Simulation summary

According to r²SCAN+rVV10, atomic N adsorbed on GaN(0001) where three quarters of the top Ga atoms bear OH and one quarter bear H2O (coverage of 0.95 × 10¹⁴ cm⁻²) (remark: the slab has an unscreened polarization field; the surface is metastable, as it has a lower form; at best metastable, as a reacted form is lower in r2SCAN+rVV10; a bond of the surface opens) has a shortest bond from adsorbate N to surface Ga of 1.90 Å and a shortest bond from adsorbate N to surface N of 1.36 Å.

According to r²SCAN+rVV10, SiH3(NMe2) adsorbed on bare β-Ga2O3(010) (coverage 0.73 per nm², intact) (remark: the surface is metastable, as it has a lower form; at best metastable, as a reacted form is lower in r2SCAN+rVV10) has a shortest bond from adsorbate N to surface Ga of 1.96 Å, a shortest bond from adsorbate H to surface Ga of 1.74 Å, a shortest bond from adsorbate Si to surface O of 1.71 Å, a largest change in Si-H bond length on adsorption of 0.239 Å, a largest change in Si-N bond length on adsorption of 0.222 Å and a largest change in C-N bond length on adsorption of 0.037 Å.